compound, symmetry, system, functional, remark, ⁸⁹Y isotropic hyperfine coupling constant [MHz], anisotropic ⁸⁹Y hyperfine parameter b (A∥ = a + 2b) [MHz]
cubic yttrium(III) oxide, Ia-3, "oxygen self-interstitial, charge -1, spin 1/2, about C1 symmetry, nucleus: Y with 7 O at 2.26 to 2.38 Å, 2.26 Å from the atom with the most spin, mean of 2 alike", HSE06 hybrid DFT, this charge is never the stable one; the isotropic part lacks core polarization, 7.44, -0.62